Calculations on Na2PtC6N6 (P-31m, no. 162) (biaxial ε∥ = +1%, (0001) plane) with HSE (remark: doubtful) yield a hole effective mass (harmonic mean over directions) of 3.938 m_0.
With r2SCAN+D4, we obtain for C22H18B2 (P21/c, no. 14) (remark: doubtful) a hole effective mass (harmonic mean over directions) of 3.162 m_0.
With GLLB-SC, we obtain for CaNaAuGeS4 (C2, no. 5) (biaxial ε∥ = -4.5%, (010) plane) a hole effective mass (harmonic mean over directions) of 0.922 m_0.
With GGA-PBEsol, we obtain for Al4GaNP4 (Imm2, no. 44) (-2% uniaxial deformation along [001]) a hole effective mass (harmonic mean over directions) of 0.455 m_0, an E(ε) − E(0) of 1.855 meV atom⁻¹ and a longitudinal stress in uniaxial tension (+) or compression (−) of -1.572 GPa.
With r²SCAN, we obtain for LuGaB2O6 (R-3) a hole effective mass (harmonic mean over directions) of 1.824 m_0.
Calculations on ZrPtS4 (P2/m, no. 10) (biaxial ε∥ = +2%, (100) plane) with DFT-LDA yield a hole effective mass (harmonic mean over directions) of 0.685 m_0.
Calculations on C4H8N2O4 (C2/m) (+2.4% shear strain between [100] and [010]) with rVV10 (remark: doubtful) yield a hole effective mass (harmonic mean over directions) of 5.329 m_0.
Calculations on Pb3SrTa2O9 (P-3m1, no. 164) with GGA-PBEsol (remark: doubtful) yield a hole effective mass (harmonic mean over directions) of 0.621 m_0.
With r2SCAN+D3(BJ), we obtain for C7H7ClO4 (P-1, no. 2) (pressure: 2 GPa) (remark: doubtful: two programs disagree under rVV10) a hole effective mass (harmonic mean over directions) of 3.104 m_0.
With GGA-PBEsol, we obtain for SrO2 (strontium dioxide) (I4/mmm, no. 139) (pressure: 3 GPa) (remark: doubtful) a hole effective mass (harmonic mean over directions) of 2.301 m_0.
With DFT-LDA, we obtain for Ge2H8NO2P (P21/c, no. 14) (remark: doubtful) a hole effective mass (harmonic mean over directions) of 3.989 m_0.
Calculations on C6H3Cl3 (C2/c, no. 15) (pressure: 2 GPa) with rVV10 yield a hole effective mass (harmonic mean over directions) of 1.505 m_0.
Calculations on BaMgAg2Nb2O8 (P-3, no. 147) with GGA-PBEsol (remark: doubtful) yield a hole effective mass (harmonic mean over directions) of 2.603 m_0.
Calculations on Cu2SiSe3 (Cc, no. 9) with GGA-PBEsol yield a hole effective mass (harmonic mean over directions) of 0.160 m_0, a G_VRH of 30.47 GPa, a polycrystalline Young's modulus (Hill) of 80.47 GPa, a Voigt-Reuss-Hill Poisson ratio ν_VRH of 0.320 and a longitudinal wave velocity of the polycrystalline aggregate of 4.648 km s⁻¹.
With r2SCAN+rVV10, we obtain for CaAt2 (calcium astatide) (P-3m1, no. 164) (+3% biaxial strain parallel to (0001), zero out-of-plane strain) a hole effective mass (harmonic mean over directions) of 0.585 m_0, an E(ε) − E(0) of 8.312 meV atom⁻¹ and a mean in-plane stress (negative in compression) of 0.995 GPa.
With AK13, we obtain for ordered MgSe0.5Te0.5 (Cm, no. 8) (Cm configuration) a hole effective mass (harmonic mean over directions) of 0.882 m_0.